First-principles data

With anisotropic Eliashberg theory in PBEsol, we obtain for rock-salt LuSe [Fm-3m] a superconducting transition temperature from anisotropic Eliashberg theory of 5.1 K.

With r²SCAN+rVV10, we obtain for TlIn$_2$Cl$_3$ [Cmcm] a crystal density of 5.23 g cm⁻³ and an energy of cohesion of 3.00 eV per atom.

With r²SCAN, of the electrons alone, at long wavelengths, we obtain for KNaLuF$_5$ [C222$_1$] an optical birefringence of 0.022 and a refractive index n of 1.438.

With r²SCAN, Reuss's bound at 300 K, we obtain for MoZn$_9$ [P$\bar{3}$m1] a bulk modulus in the Reuss approximation at room temperature from the r2SCAN meta-GGA of 103.5 GPa.

With rev-vdW-DF2, we obtain for PbIBr [P$\bar{6}$m2] a formation energy of -0.59 eV per atom.

With r²SCAN, we obtain for Cs$_2$TeBr$_6$ [P$\bar{3}$m1] a calculated min. direct gap of 2.54 eV.

With r²SCAN, averaged at 300 K, we obtain for HgWO$_4$ [C2/c] an avg. m$_h$* of 1.33 m0.

With r²SCAN, we obtain for Li$_2$MgCdSb$_2$ [P$\bar{4}$m2] a CBM effective mass of 0.27 m0.